1. CrB4 in Pnnm: r²SCAN electron phonon coupling lambda 0.10, three lowest branches share of lambda 16 %, superconducting temperature 0.00 K, superconducting temperature anisotropic 0.00 K, Sommerfeld coefficient with phonon enhancement 0.92 mJ/(K² mol of formula units), states of both spins at Fermi level 0.07 per eV per atom